Calculated properties

Crystal; Space group; Functional; Volume [Å³/atom]
Sn₂Pb₃S₂Se₃; R3m, #160; DFT-PBEsol; 26
Pb₄Sn₄Pd₇; Pm, #6; PET-MAD-S 1.6 (machine-learned potential); 21
Cd₃CuSc₃Si₂; P6̄2m, #189; DFT-PBEsol; 18
InNbTi₂; Fm3̄m, #225; DFT-PBEsol; 17
ordered Hf₀.₅Ti₀.₅TaSe₄; Cm, #8; r²SCAN+D3(BJ); 23
CoZr₂Si; Pmc2₁, #26; SevenNet-l3i5 (machine-learned potential); 17
Ga₆NiLa₂; Fm3̄m, #225; MACE-MPA-0 (machine-learned potential); 20
Sc₂S₂Se; Immm, #71; DFT-r2SCAN; 23
NiRuCaSi₂; I4̄m2, #119; DFT-r2SCAN; 16
Al₄NiCu₃; P4/mmm, #123; DFT-PBEsol; 13
MgSrBa₂; P4/mmm, #123; DFT-r2SCAN; 52
Ti3Ru; Fm-3m; PET-OMat-S (machine-learned potential); 16
Fe₂YO₆; P3̄1m, #162; DFT-PBEsol; 11
WNbCl₈; C2, #5; SCAN+rVV10; 23
Al₂InP₂Sb; I4̄m2, #119; DFT-r2SCAN; 25
Nb₂TaKRb₂O₉; P3m1, #156; MACE-MPA-0 (machine-learned potential); 14